Ta5 W3 (space group #10), sheared by +1.5% between the [001] and [010] axes by EAM (force field) -> energy relative to the unstrained cell 1.053 meV/atom, shear stress 1.314 GPa
H3TeCCl3 (space group #14), +2% strain along [010], no Poisson relaxation by r2SCAN+D3(BJ) -> energy relative to the unstrained cell 0.107 meV/atom, uniaxial stress, positive in tension 0.275 GPa
Sb2 Se2 Te1, freestanding sheet, +3% equibiaxial in-plane strain by PBEsol -> energy relative to the unstrained cell 13.58 meV/atom, mean in-plane stress, positive in tension 2.394 N/m
Nb7Co6 (space group R-3m), +4.5% biaxial strain in the (0001) plane by PET-MAD-S 1.6 (machine-learned potential) -> energy relative to the unstrained cell 55.75 meV/atom, mean in-plane stress, positive in tension 13.60 GPa
Cs2 O1 (space group #166), ε_biax = -1% in the (0001) plane by PET-OMat-S (machine-learned potential) -> energy relative to the unstrained cell 0.587 meV/atom, mean in-plane stress, positive in tension -0.237 GPa
Al2 Ni3 Pt3 (space group #47), ε_biax = +2.4% in the (001) plane by PET-OMat-S (machine-learned potential) -> energy relative to the unstrained cell 10.30 meV/atom, mean in-plane stress, positive in tension 4.817 GPa
BaNi2AsSb (space group I4mm), +3% uniaxial strain along [001] by MACE-MPA-0 (machine-learned potential) -> energy relative to the unstrained cell 2.588 meV/atom, uniaxial stress, positive in tension 1.244 GPa
Ca1 O6 Sr1 Ti2 (space group #121), ε_biax = -3.6% in the (001) plane by rigid-ion Morse (force field) -> energy relative to the unstrained cell 26.40 meV/atom, mean in-plane stress, positive in tension -10.51 GPa
Ga2 In1 P3 (space group #44), under biaxial strain of +2% in the (001) plane, other dimensions fixed by GFN1-xTB (tight binding) -> energy relative to the unstrained cell 8.847 meV/atom, mean in-plane stress, positive in tension 2.896 GPa
GaSbP6 (space group R3m), +2% biaxial strain in the (0001) plane, other dimensions held by PET-OMAD-S (machine-learned potential) -> energy relative to the unstrained cell 7.681 meV/atom, mean in-plane stress, positive in tension 3.109 GPa
F3 Fe1 K1 (space group #123), sheared by +1.5% between the [001] and [110] axes by PET-OMat-S (machine-learned potential) -> energy relative to the unstrained cell 0.243 meV/atom, shear stress 0.338 GPa
ilmenite-type MnGeO3 (space group #148), uniaxial strain ∥ [0001]: -2% by rigid-ion Morse (force field) -> energy relative to the unstrained cell 3.130 meV/atom, uniaxial stress, positive in tension -4.774 GPa
cubic Si3N4, ε_biax = +1.6% in the (110) plane by r2SCAN (remark: doubtful) -> energy relative to the unstrained cell 10.12 meV/atom
As4 Ga8 N1 P3 (space group #160), ε_biax = -0.75% in the (0001) plane by PBEsol -> energy relative to the unstrained cell 1.300 meV/atom, mean in-plane stress, positive in tension -1.398 GPa
rock-salt TaC (space group Fm-3m), +2% uniaxial strain along [111], other dimensions held by PET-MAD-S 1.6 (machine-learned potential) -> energy relative to the unstrained cell 5.184 meV/atom, uniaxial stress, positive in tension 7.432 GPa
Mg1 O3 Si1 (space group #12), uniaxial strain ∥ [010]: +0.75% by SevenNet-0 (machine-learned potential) -> energy relative to the unstrained cell 0.513 meV/atom, uniaxial stress, positive in tension 2.107 GPa
Al2 N6 Sc3 Y1 (space group #5), under biaxial strain of +2% in the (001) plane, other dimensions fixed by MACE-MPA-0 (machine-learned potential) -> energy relative to the unstrained cell 13.25 meV/atom, mean in-plane stress, positive in tension 9.080 GPa
Co1 Hf1 Ir2 Si4 (space group #6), ε_biax = -1.5% in the (001) plane by PET-MAD-S 1.6 (machine-learned potential) -> energy relative to the unstrained cell 6.481 meV/atom, mean in-plane stress, positive in tension -4.904 GPa
Ba3 O9 Sn1 Ti2 (space group #65), ε_biax = -1% in the (001) plane by PBE -> energy relative to the unstrained cell 2.842 meV/atom, mean in-plane stress, positive in tension -3.170 GPa
stannite Cu2HgSnSe4, sheared by +2.25% between the [001] and [110] axes by r2SCAN -> energy relative to the unstrained cell 1.142 meV/atom, shear stress 0.666 GPa
As1 In1, +1.5% strain along [111], no Poisson relaxation by GFN1-xTB (tight binding) -> energy relative to the unstrained cell 1.524 meV/atom, uniaxial stress, positive in tension 1.162 GPa
Na3OI (space group Pm-3m), -2.4% biaxial strain in the (001) plane by PBE -> energy relative to the unstrained cell 5.093 meV/atom, mean in-plane stress, positive in tension -1.627 GPa
Ga3AlO6 (space group Cm), +2.25% shear strain between [100] and [010] by GFN1-xTB (tight binding) -> energy relative to the unstrained cell 1.353 meV/atom, shear stress 1.748 GPa
cubic BaF2 (space group Fm-3m), -0.8% uniaxial strain along [111] by PET-OMat-S (machine-learned potential) -> energy relative to the unstrained cell 0.264 meV/atom, uniaxial stress, positive in tension -0.521 GPa
cubic CsSnBr3, uniaxial strain ∥ [110]: -2% by PET-OMat-S (machine-learned potential) -> energy relative to the unstrained cell 0.840 meV/atom, uniaxial stress, positive in tension -0.331 GPa
Hg5S3SeTe (space group R3m), -1.5% biaxial strain in the (0001) plane by Stillinger-Weber (force field) -> energy relative to the unstrained cell 3.411 meV/atom, mean in-plane stress, positive in tension -1.366 GPa
HfTi3AlN3 (space group P-3m1), +1% uniaxial strain along [0001], other dimensions held by LDA -> energy relative to the unstrained cell 1.127 meV/atom, uniaxial stress, positive in tension 3.833 GPa
Hf1 O8 Zr3 (space group #115), ε_biax = +3% in the (001) plane by PBE -> energy relative to the unstrained cell 32.01 meV/atom, mean in-plane stress, positive in tension 14.59 GPa
kieserite-type MgH2SeO5 (space group C2/c), +3% uniaxial strain along [010] by PBE -> energy relative to the unstrained cell 1.688 meV/atom, uniaxial stress, positive in tension 1.742 GPa
Ge1 Pt3 Si2 Ti3 (space group #189), ε_biax = -1% in the (0001) plane by PET-OMat-S (machine-learned potential) -> energy relative to the unstrained cell 2.134 meV/atom, mean in-plane stress, positive in tension -2.278 GPa
Ge1 Hf1 O4 (space group #65), sheared by +1.8% between the [001] and [100] axes by PBE -> energy relative to the unstrained cell 1.694 meV/atom, shear stress 2.654 GPa
Mo1 O8 Pb2 W1 (space group #82), under biaxial strain of +3% in the (100) plane, other dimensions fixed by PBE -> energy relative to the unstrained cell 9.601 meV/atom, mean in-plane stress, positive in tension 3.130 GPa